DFT results

intermetallic Ti$_5$Nb$_3$ [Pmm2], (001) facet / DFT (r2SCAN) / ΔE_Cl* (r2SCAN) -2.967 eV
molybdenum cobalt boride (Mo$_2$Co$_{21}$B$_6$) [Fm-3m], (111) facet / DFT (r2SCAN) / ΔE_Cl* (r2SCAN) -1.824 eV
titanium tantalum carbide (Ti$_5$TaC$_5$) [C2/m], (101) facet, slab: large / DFT (r2SCAN) / ΔE_Cl* (r2SCAN) -2.58 eV
gamma-TiCu [P4/nmm], (110) surface, slab: large / DFT (r2SCAN) / ΔE_Cl* (r2SCAN) -2.515 eV